DFT results

- HfEu₂O₅ (Cc), U: 5, valence: 3: r²SCAN+U, with Eu³⁺ and U = 5 eV position of the highest occupied 4f level (r2SCAN+U) -3.5 eV, lowest empty 4f level in r2SCAN+U 2.2 eV
- YbLuCuSe3 (Cmcm), U: 5, valence: 2: r²SCAN+U, with Yb²⁺ and U = 5 eV position of the highest occupied 4f level (r2SCAN+U) -0.4 eV
- EuGeSbO₆ (P312), U: 5, valence: 3: r²SCAN+U, with Eu³⁺ and U = 5 eV position of the highest occupied 4f level (r2SCAN+U) -3.6 eV, lowest empty 4f level in r2SCAN+U 2.2 eV
- EuLaO₂I₂ (Pmma), U: 5, valence: 3: r²SCAN+U, with Eu³⁺ and U = 5 eV position of the highest occupied 4f level (r2SCAN+U) -5.0 eV, lowest empty 4f level in r2SCAN+U 0.8 eV
- PdYb₂Ge₆ (Amm2), U: 5, valence: 2: r²SCAN+U, with Yb²⁺ and U = 5 eV position of the highest occupied 4f level (r2SCAN+U) -0.8 eV
- spinel MnYb₂Se₄, U: 5, valence: 3: r²SCAN+U, with Yb³⁺ and U = 5 eV position of the highest occupied 4f level (r2SCAN+U) -5.7 eV, lowest empty 4f level in r2SCAN+U 0.1 eV
- orthorhombic ScEuO₃, U: 5, valence: 3: r²SCAN+U, with Eu³⁺ and U = 5 eV position of the highest occupied 4f level (r2SCAN+U) -3.8 eV, lowest empty 4f level in r2SCAN+U 2.0 eV
- Sr2YbSbO6 (P21/c), U: 5, valence: 3: r²SCAN+U, with Yb³⁺ and U = 5 eV position of the highest occupied 4f level (r2SCAN+U) -2.6 eV, lowest empty 4f level in r2SCAN+U 3.4 eV
- TaEuBa₂O₆ (R3̄), U: 5, valence: 3: r²SCAN+U, with Eu³⁺ and U = 5 eV position of the highest occupied 4f level (r2SCAN+U) -3.0 eV, lowest empty 4f level in r2SCAN+U 2.6 eV
- Mg₂EuH₆ (P4/mmm), U: 5, valence: 2: r²SCAN+U, with Eu²⁺ and U = 5 eV position of the highest occupied 4f level (r2SCAN+U) 0.6 eV, lowest empty 4f level in r2SCAN+U 10.8 eV
- xenotime YbPO₄, U: 5, valence: 3: r²SCAN+U, with Yb³⁺ and U = 5 eV position of the highest occupied 4f level (r2SCAN+U) -2.9 eV, lowest empty 4f level in r2SCAN+U 3.1 eV
- PrKTe₄ (P4/nbm), U: 5, valence: 3: r²SCAN+U, with Pr³⁺ and U = 5 eV position of the highest occupied 4f level (r2SCAN+U) -5.0 eV, lowest empty 4f level in r2SCAN+U 1.0 eV